Calculated properties

formula & symmetry & functional & remark & result \\
\hline
hexagonal La2O3 & P-3m1 & DFT (PBEsol) & doubtful & electron band mass 1.35 m₀ \\
Fe$_{3}$Sn & P6$_{3}$/mmc, no. 194 & HSE06 hybrid DFT & - & computed E$_{gap}$ 0.00 eV \\